When a tungsten atom occupying a palladium lattice site (WPd) in MoSi2-type Ti₂Pd (11.1% W doping) is calculated with LDA, the DOS near EF (about ±0.4 eV) is 0.879 states/eV per atom.
When TiCu₂Al [Fm3̄m, No. 225] is calculated with r²SCAN+D3(BJ), the DOS near EF (about ±0.4 eV) is 0.398 states/eV per atom.
We ran PBEsol on a neutral niobium vacancy (VNb) (site 3 of 3) in Hf₅Nb₃CN₇ [Pm, No. 6] (periodic cell with 32 atoms) and found that its DOS near EF (about ±0.4 eV) is 0.292 states/eV per atom.
We ran optPBE-vdW on AgCuZnGeTe4 [I-4] and found that its DOS near EF (about ±0.4 eV) is 0.260 states/eV per atom.
When a gallium atom occupying a nickel lattice site (GaNi) in NiSi [Pmmn, No. 59] (1 out of 16) is calculated with HISS, the DOS near EF (about ±0.4 eV) is 0.253 states/eV per atom.
When a tantalum atom occupying a niobium lattice site (TaNb) in Nb₆MoRu [Pm3̄, No. 200] (1 out of 24) is calculated with r²SCAN+SOC, the DOS near EF (about ±0.4 eV) is 0.940 states/eV per atom.
When TiTaPt2Al4 [Pmm2] is calculated with LAK, the DOS near EF (about ±0.4 eV) is 0.592 states/eV per atom.
When ordered Hf₀.₈₇₅Ti₀.₁₂₅C [R3̄m, No. 166] is calculated with HSE06, the DOS near EF (about ±0.4 eV) is 0.101 states/eV per atom.
We ran HISS+SOC on ordered Ag₂Al₀.₅Ga₀.₅ [Pmc2₁, No. 26] and found that its DOS near EF (about ±0.4 eV) is 0.225 states/eV per atom.
We ran mBEEF on Sn substituting for Bi in Ag4BiSb [F-43m] (1 in 4) (remark: doubtful) and found that its DOS near EF (about ±0.4 eV) is 0.372 states/eV per atom.
We ran HISS on a tantalum atom occupying a zirconium lattice site (TaZr) (site 3 of 3) in HfZr₅In₆ [Immm, No. 71] (1 out of 15) and found that its DOS near EF (about ±0.4 eV) is 0.439 states/eV per atom.
When a neutral arsenic vacancy (VAs) in Sc₃AsTe₃ [P2₁/m, No. 11] (periodic cell with 28 atoms) is calculated with MS-PBEl, the DOS near EF (about ±0.4 eV) is 0.255 states/eV per atom.
When a neutral H interstitial in Pd4Ag2Cu3 [C2/m] (36-atom cell) is calculated with HSEsol, the DOS near EF (about ±0.4 eV) is 0.236 states/eV per atom.
We ran BEEF-vdW on a molybdenum atom occupying a hafnium lattice site (MoHf) (next to 3 C and 3 N) in Hf₂ZrC₂N [P3m1, No. 156] (1 out of 8) and found that its DOS near EF (about ±0.4 eV) is 0.261 states/eV per atom.
We ran r2SCAN on a neutral barium vacancy (VBa) (next to 12 Ba and 2 Ca) in ordered Ba₀.₇₅Ca₀.₂₅ [P4/mmm, No. 123] (periodic cell with 32 atoms) and found that its DOS near EF (about ±0.4 eV) is 1.522 states/eV per atom.
We ran HSE06 on Sc2ZrS3 [P63/mmc] and found that its DOS near EF (about ±0.4 eV) is 0.341 states/eV per atom.